Computed values

- Ru5CuAl6 (space group C2/m), silicon incorporated on the aluminum sublattice (next to 6 Al, 2 Cu and 6 Ru), 1 in 12: r²SCAN substitutional energy -0.32 eV